Compound; Space group; Method; Remark; Result; expt.
InVI3; Cmcm; r2SCAN+rVV10, without spin-orbit coupling, averaged at 300 K, over all directions; -; direction-averaged hole mass 1.82 m_e; -
Be₄ZrN₄; P4/nbm; r2SCAN, without spin-orbit coupling, averaged at 300 K, over all directions; -; direction-averaged hole mass 0.51 m_e; -
Ag₁₅CuTa₁₅NbO₄₈; P1; r2SCAN, averaged at 300 K, over all directions; or more; direction-averaged hole mass 50.00 m_e; -
MgZnO2; I41/amd; r2SCAN, averaged at 300 K, over all directions; -; direction-averaged hole mass 0.96 m_e; -
Zn₃TiGe₂O₉; P-3; r2SCAN+rVV10, averaged at 300 K; -; direction-averaged hole mass 5.09 m_e; -
Mg₄Zn₃O₇; I4/mmm; r2SCAN, without spin-orbit coupling, averaged at 300 K, over all directions; -; direction-averaged hole mass 1.05 m_e; -
CaSnF₆; P4₂/mcm; r2SCAN+rVV10, averaged at 300 K; -; direction-averaged hole mass 3.75 m_e; -
Ag₂HgGeS₄; Pc; r2SCAN, without spin-orbit coupling, averaged at 300 K, over all directions; -; direction-averaged hole mass 1.23 m_e; -
MgZnAl₂GeTe₃; Pc; a calculation of effective masses (r2SCAN on HSE06's structure, without spin-orbit coupling); -; "direction-averaged hole mass 0.73 m_e; hole effective mass in the lightest direction 0.45 m_e; effective hole mass mh* along the direction of largest mass 2.82 m_e; hole DOS mass 1.19 m_e; splitting between the top two valence bands at the VBM 0.02 eV; closest approach in energy of the top valence band to the next lower band around the VBM 0.01 eV"; -
KLaS₂; R-3m; r2SCAN+rVV10, without spin-orbit coupling, averaged at 300 K, over all directions; -; direction-averaged hole mass 1.81 m_e; -
AgGaSi₃H₂Br₃; P-1; r2SCAN, without spin-orbit coupling, averaged at 300 K, over all directions; -; direction-averaged hole mass 0.54 m_e; -
WMoAs₄Te₄; Pmma; r2SCAN, without spin-orbit coupling, averaged at 300 K, over all directions; -; direction-averaged hole mass 1.50 m_e; -
4H-SiC; P6₃mc; r2SCAN+rVV10, averaged at 300 K; -; direction-averaged hole mass 1.27 m_e; hole mass 1 m_e (4H, density-of-states)
LaBiAl2O6; Cmc21; r2SCAN, averaged at 300 K, over all directions; -; direction-averaged hole mass 1.79 m_e; -
In₃GaN₄; I-42m; a calculation of effective masses (r2SCAN on HSE06+D3's structure, without spin-orbit coupling); -; "direction-averaged hole mass 0.94 m_e; hole effective mass in the lightest direction 0.89 m_e; effective hole mass mh* along the direction of largest mass 0.97 m_e; hole DOS mass 2.05 m_e; splitting between the top two valence bands at the VBM 0.00 eV; closest approach in energy of the top valence band to the next lower band around the VBM 0.00 eV"; -
α-LiAlO2; R-3m; r2SCAN, averaged at 300 K, over all directions; -; direction-averaged hole mass 1.90 m_e; -
γ-Si3N4; Fd-3m; r2SCAN+rVV10, averaged at 300 K; -; direction-averaged hole mass 0.88 m_e; -
Si16C15N; Pm; r2SCAN, averaged at 300 K, over all directions; -; direction-averaged hole mass 0.92 m_e; -
anorpiment (As₂S₃); -; r2SCAN+rVV10, without spin-orbit coupling, averaged at 300 K, over all directions; -; direction-averaged hole mass 1.31 m_e; -
Zn2SiO4; I-42d; r2SCAN+rVV10, averaged at 300 K; -; direction-averaged hole mass 5.01 m_e; -
scheelite ZrGeO₄; -; r2SCAN, without spin-orbit coupling, averaged at 300 K, over all directions; -; direction-averaged hole mass 3.29 m_e; -
Mg₇Zn₃O₁₀; Pmmn; a calculation of effective masses (r2SCAN on HSE06's structure, without spin-orbit coupling); -; "direction-averaged hole mass 1.99 m_e; hole effective mass in the lightest direction 0.74 m_e; hole DOS mass 5.37 m_e; splitting between the top two valence bands at the VBM 0.09 eV; closest approach in energy of the top valence band to the next lower band around the VBM 0.00 eV; absolute VBM offset between spin channels 0.00 eV"; -
monoclinic Ag₃VO₄; -; r2SCAN+rVV10, without spin-orbit coupling, averaged at 300 K, over all directions; -; direction-averaged hole mass 1.36 m_e; -
KNa₂NbS₄; P-42₁c; r2SCAN+rVV10, without spin-orbit coupling, averaged at 300 K, over all directions; -; direction-averaged hole mass 2.32 m_e; -
LiMg2AlS4; Pmn21; r2SCAN, averaged at 300 K, over all directions; -; direction-averaged hole mass 2.09 m_e; -
CaMg₇Ni₂O₁₀; C2/m; r2SCAN+U+rVV10, without spin-orbit coupling, averaged at 300 K, over all directions; -; direction-averaged hole mass 2.80 m_e; -
BeAs2O6; C2/c; r2SCAN+rVV10, averaged at 300 K; -; direction-averaged hole mass 3.18 m_e; -
ZnBeS₂; I-42d; r2SCAN, averaged at 300 K, over all directions; -; direction-averaged hole mass 0.79 m_e; -
rock-salt BaO; Fm-3m; r2SCAN, averaged at 300 K, over all directions; -; direction-averaged hole mass 1.05 m_e; -
BeGeO₃; P6₃cm; r2SCAN, averaged at 300 K, over all directions; -; direction-averaged hole mass 4.33 m_e; -
AgCuMgSiTe₄; Pc; r2SCAN+rVV10, without spin-orbit coupling, averaged at 300 K, over all directions; -; direction-averaged hole mass 0.75 m_e; -
LiZnSnSbO6; R3; r2SCAN+rVV10, averaged at 300 K; -; direction-averaged hole mass 3.38 m_e; -